{"compound": "eta-AuSn4", "space_group": "Ccce", "system": "(001) surface, 12.9 Å film", "method": "PBEsol", "work function φ [eV]": 4.23}
{"compound": "rutile RuO2", "system": "(1 0 0) surface, slab thickness = 4.5 Å", "method": "vdW-DF-C09", "work function φ [eV]": 5.51, "experiment": "RuO2 (P42/mnm): work function = 5 eV (approximate, electrode)"}